Sc2NbRh5 in Pbam was studied in DFT (r2SCAN), where its magnitude of CQ(Nb) equals 26.7 MHz and its highest Nb NQR frequency equals 4.18 MHz. CaGd2B10O19 in C2 was studied in DFT (r2SCAN), where its ⟨V_Bader⟩(Ca) equals 11.5 Å3, its ⟨V_Bader⟩(Gd) equals 14.6 Å3, its ⟨V_Bader⟩(B) equals 1.3 Å3 and its ⟨V_Bader⟩(O) equals 13.6 Å3. YPt2O4 in I41/a was studied in DFT (r2SCAN), where its reflectance dip wavelength equals 520 nm and its reflectance at the dip equals 10 %. Fe₂CoPdN in P4/mmm, no. 123 was studied in DFT (r2SCAN), where its ε″ (interband, 0.5 eV) equals 26, its ε″ (interband, 0.75 eV) equals 22, its ε″ (interband, 1 eV) equals 27, its ε″ (interband, 1.25 eV) equals 29, its ε″ (interband, 1.5 eV) equals 26 and its ε″ (interband, 2 eV) equals 17. Within DFT (r2SCAN), Ca₂LaGa₆ in P6/mmm, no. 191 is found to have an unscreened free-carrier plasma energy ħω_p of 2.86 eV, an energy of the lowest plasmon mode of 13.10 eV, a negative of the ratio of the real to the imaginary part of the permittivity at 633 nm of 0.06, a total solar absorptance of an opaque surface of 50 %, a luminous transmittance T_lum for a 10 nm thin film of 35 % and a width of the hyperbolic frequency range of 0.00 eV. Within r²SCAN+rVV10, Rb₄KH₅ in Immm, no. 71 is found to have a hull distance of 3 meV atom⁻¹, a cohesive energy of 1.87 eV per atom and a ρ_calc of 2.52 g/cm³. ScFePt₆ in P4/mmm, no. 123 was studied in DFT (r2SCAN) (remark: metallic, and in good metals electrons carry most of the heat), where its Pugh ratio (K/G) equals 2.38, its speed of longitudinal sound waves equals 4.57 km/s, its transverse acoustic velocity equals 2.37 km/s, its average acoustic velocity equals 2.66 km/s, its ΘD equals 319 K and its minimum lattice thermal conductivity equals 0.84 W m-1 K-1. Within DFT (r2SCAN), La2RuRhP2O2 in P-4m2 is found to have a width of the hyperbolic frequency range of 0.42 eV and a ⟨ε2^inter⟩ (800–2500 nm) of 3.7. BaScF5 in Immm was studied in DFT (r2SCAN), where its stiffness coefficient c44 equals 5.2 GPa, its stiffness coefficient c55 equals 2.5 GPa and its stiffness coefficient c66 equals 34.2 GPa. Within DFT (r2SCAN), Ba₈Y₃Pt₄O₁₈ in Pm3̄m, no. 221 (remark: metallic, and in good metals electrons carry most of the heat) is found to have a Pugh ratio (K/G) of 2.30, a speed of longitudinal sound waves of 4.96 km/s, a transverse acoustic velocity of 2.60 km/s, an average acoustic velocity of 2.91 km/s, a ΘD of 331 K and a minimum lattice thermal conductivity of 0.83 W m-1 K-1. Zr₇As₄ in C2/m, no. 12 was studied in DFT (r2SCAN), where its theoretical E_gap equals 0.00 eV. Within r²SCAN+U, Ga2CrMoO6 in C2/c is found to have a splitting between the top valence band and the next same-spin band of 0.00 eV.